Compound	Case	Functional	Remark	Harmonic wavenumber [cm-1]
amorphous SiO<sub>2</sub> with 4.1 OH/nm²	band of the O-H stretch of weakly hydrogen-bonded OH bonded to Si (one mode per cell) at the reacting site before the step O-H* + O-HfI3* → (O)2HfI2* + HI (earlier: HfI4 binds at O-H and loses I as HI), in-plane cell area of 1.5 nm²	rev-vdW-DF2	such values missed their lab check in r2SCAN+rVV10; one small patch, and a learned potential made the glass	3497